Calculated properties

Crystal, Symmetry, System, Theory, Remark, Result
alpha-Al2O3, -, "F–C defect pair (F_{O}–C_{Al}), charge +3, C1 symmetry, local vibrational mode: the 2nd highest of 3", DFT-r2SCAN, "its lab check passed, but had no case like this", isotope shift of the harmonic wavenumber (¹³C in place of ¹²C at the defect's C) -40.6 cm-1; isotope shift of the harmonic wavenumber (¹⁸O in place of ¹⁶O at an O 1.30 Å from the defect's C) -10.1 cm-1
4H-SiC, -, "Si–Mg defect pair (Si_{C}–Mg_{Si}), 4H polytype, charge -1, C3v symmetry, local vibrational mode: the 2nd highest of 4, mostly of atoms other than the defect's Mg, 2-fold degenerate, in a phonon gap", DFT-r2SCAN, "its lab check passed, but had no case like this", isotope shift of the harmonic wavenumber (²⁶Mg in place of ²⁴Mg at the defect's Mg) -0.7 cm-1
hexagonal La2O3, P-3m1, "vacancy–Al defect pair (Va_{O}–Al_{La}), charge +1, at a 6-fold site of O, C1 but nearly Cs symmetry, local vibrational mode: the 2nd highest of 4, mainly a stretch of O-Al", DFT-r2SCAN, "its lab check passed, but had no case like this", isotope shift of the harmonic wavenumber (¹⁸O in place of ¹⁶O at an O 1.80 Å from the defect's Al) -19.3 cm-1
2H-WS2, P63/mmc, "C on S's site next to N on S's site, 2H polytype, at the measured lattice, charge -1, C3v symmetry, local vibrational mode: the 2nd highest of 4, shared by the defect's C and N", DFT-r2SCAN, -, isotope shift of the harmonic wavenumber (¹⁵N in place of ¹⁴N at the defect's N) -7.7 cm-1; isotope shift of the harmonic wavenumber (¹³C in place of ¹²C at the defect's C) -14.6 cm-1
monoclinic Ga2O3, -, "Zn–N defect pair (Zn_{Ga}–N_{O}), charge +3, at a 4-fold site of Ga and a 3-fold site of O, C1 but nearly Cs symmetry, local vibrational mode: the 2nd highest of 2, an asymmetric O-N-O stretch", DFT-r2SCAN, "its lab check passed, but had no case like this; may lie within the host's longitudinal optical band", isotope shift of the harmonic wavenumber (¹⁵N in place of ¹⁴N at the defect's N) -12.7 cm-1
α-quartz GeO2, P3121, "B on the Ge site, charge -1, C2 symmetry, local vibrational mode: the 2nd highest of 4, in a phonon gap", DFT-r2SCAN, "its lab check passed, but had no case like this", isotope shift of the harmonic wavenumber (¹⁰B in place of ¹¹B at the defect's B) 14.2 cm-1
diamond-cubic Ge, Fd-3m, "C–Bi defect pair (C_{Ge}–Bi_{Ge}), at the measured lattice, charge 0, C3v symmetry, local vibrational mode: the highest of 2, 2-fold degenerate", DFT-r2SCAN, the cell may be too small, isotope shift of the harmonic wavenumber (¹³C in place of ¹²C at the defect's C) -20.2 cm-1
wurtzite GaN, P63mc, "Al on Ga's site next to interstitial N, charge +1, Cs symmetry, local vibrational mode: the 5th highest of 6, in a phonon gap", DFT-r2SCAN, "its lab check passed, but had no case like this", isotope shift of the harmonic wavenumber (¹⁵N in place of ¹⁴N at the defect's N) -0.5 cm-1
cubic Y2O3, -, "Si–Ge defect pair (Si_{Y}–Ge_{Y}), charge 0, C1 symmetry, local vibrational mode: the 4th highest of 4, mainly a stretch of O-Si", DFT-r2SCAN, "its lab check passed, but had no case like this", isotope shift of the harmonic wavenumber (³⁰Si in place of ²⁸Si at the defect's Si) -5.6 cm-1; isotope shift of the harmonic wavenumber (¹⁸O in place of ¹⁶O at an O 1.69 Å from the defect's Si) -21.4 cm-1
2H-MoS2, P63/mmc, "Cl on S's site next to interstitial H, 2H polytype, at the measured lattice, charge -1, Cs symmetry, local vibrational mode: the 4th highest of 4, mostly of atoms other than the defect's H, in a phonon gap", DFT-r2SCAN, "its lab check passed, but had no case like this", isotope shift of the harmonic wavenumber (³⁷Cl in place of ³⁵Cl at a Cl 2.08 Å from the defect's H) -4.3 cm-1
HfZrO4, Pc, "Ti on Hf's site next to interstitial H, polar orthorhombic phase, Hf and Zr in alternate (001) planes, charge 0, C1 symmetry, local vibrational mode: the 3rd highest of 3, a bend or wag of H across its bond to O", DFT-r2SCAN, may lie within the host's longitudinal optical band, isotope shift of the harmonic wavenumber (¹⁸O in place of ¹⁶O at an O 0.97 Å from the defect's H) -3.2 cm-1
cubic Sc2O3, Ia-3, "H–vacancy defect pair (H_{i}–Va_{O}), charge 0, C1 symmetry, local vibrational mode: the 2nd highest of 2", DFT-r2SCAN, the H fills the vacancy, isotope shift of the harmonic wavenumber (D in place of the defect's H) -271.1 cm-1; harmonic H/D wavenumber ratio (D in place of the defect's H) 1.373
cubic AlAs, -, "Si–C defect pair (Si_{Al}–C_{As}), charge 0, C3v symmetry, local vibrational mode: the 2nd highest of 5 found about its light atoms, 2-fold degenerate", DFT-r2SCAN, further local modes may be missing, isotope shift of the harmonic wavenumber (³⁰Si in place of ²⁸Si at the defect's Si) -0.5 cm-1; isotope shift of the harmonic wavenumber (¹³C in place of ¹²C at the defect's C) -18.3 cm-1
3C-GaP, -, "O–O defect pair (O_{P}–O_{P}), charge +2, C2v symmetry, local vibrational mode: the 3rd highest of 6 found about its light atoms, shared by the defect's O and O", DFT-r2SCAN, may lie within the host's longitudinal optical band, isotope shift of the harmonic wavenumber (¹⁸O in place of ¹⁶O at both of the defect's O) -16.8 cm-1
C, Fd-3m, "C–C defect pair (C_{i}–C_{i}), charge -1, C1 symmetry, local vibrational mode: the 6th highest of 9 found about its light atoms", DFT-r2SCAN, -, isotope shift of the harmonic wavenumber (¹³C in place of ¹²C at both of the defect's C) -2.5 cm-1
ZrSiO4, I41/amd, "P on Si's site next to interstitial H, charge -2, C1 symmetry, local vibrational mode: the highest of 2, mainly a stretch of P-H", DFT-r2SCAN, the structure may be metastable in r2SCAN, isotope shift of the harmonic wavenumber (D in place of the defect's H) -720.0 cm-1; harmonic H/D wavenumber ratio (D in place of the defect's H) 1.393
wurtzite AlN, P63mc, "N–Y defect pair (N_{i}–Y_{Al}), charge -1, Cs symmetry, local vibrational mode: the 2nd highest of 2, mainly a stretch of Al-N", DFT-r2SCAN, may lie within the host's longitudinal optical band, isotope shift of the harmonic wavenumber (¹⁵N in place of ¹⁴N at the defect's N) -10.0 cm-1; isotope shift of the harmonic wavenumber (¹⁵N in place of ¹⁴N at an N 1.49 Å from the defect's N) -10.0 cm-1
zinc-blende InP, F-43m, "O on P's site next to Si on In's site, charge 0, Cs symmetry, local vibrational mode: the 4th highest of 8", DFT-r2SCAN, may lie within the host's longitudinal optical band, isotope shift of the harmonic wavenumber (¹⁸O in place of ¹⁶O at the defect's O) -2.2 cm-1; isotope shift of the harmonic wavenumber (³⁰Si in place of ²⁸Si at the defect's Si) -3.4 cm-1
zinc-blende GaAs, F-43m, "B on Ga's site next to Cu on Ga's site, charge -2, Cs symmetry, local vibrational mode: the 2nd highest of 3", DFT-r2SCAN, -, isotope shift of the harmonic wavenumber (¹⁰B in place of ¹¹B at the defect's B) 21.7 cm-1
rhombohedral AlLaO3, -, "N–Mg defect pair (N_{O}–Mg_{Al}), charge +4, C1 symmetry, local vibrational mode: the 2nd highest of 4 found about its light atoms, mainly a stretch of O-N", DFT-r2SCAN, "its lab check passed, but had no case like this", isotope shift of the harmonic wavenumber (¹⁵N in place of ¹⁴N at the defect's N) -20.2 cm-1; isotope shift of the harmonic wavenumber (¹⁸O in place of ¹⁶O at an O 1.30 Å from the defect's N) -22.0 cm-1
m-HfO2, -, "Sn–N defect pair (Sn_{Hf}–N_{O}), charge +2, at a 3-fold site of O, C1 symmetry, local vibrational mode: the only one, mainly a stretch of O-N", DFT-r2SCAN, "its lab check passed, but had no case like this", isotope shift of the harmonic wavenumber (¹⁵N in place of ¹⁴N at the defect's N) -18.1 cm-1; isotope shift of the harmonic wavenumber (¹⁸O in place of ¹⁶O at an O 1.40 Å from the defect's N) -23.2 cm-1
zinc-blende GaSb, F-43m, "vacancy–Si defect pair (Va_{Sb}–Si_{Sb}), charge 0, C1 symmetry, local vibrational mode: the 2nd highest of 3", DFT-r2SCAN, -, isotope shift of the harmonic wavenumber (³⁰Si in place of ²⁸Si at the defect's Si) -9.7 cm-1
alpha-BeO, -, "H–B defect pair (H_{i}–B_{Be}), charge 0, Cs symmetry, local vibrational mode: the 3rd highest of 3, a bend or wag of H across its bond to B", DFT-r2SCAN, -, isotope shift of the harmonic wavenumber (D in place of the defect's H) -454.0 cm-1; harmonic H/D wavenumber ratio (D in place of the defect's H) 1.372; isotope shift of the harmonic wavenumber (¹⁸O in place of ¹⁶O at an O 1.51 Å from the defect's B) -2.3 cm-1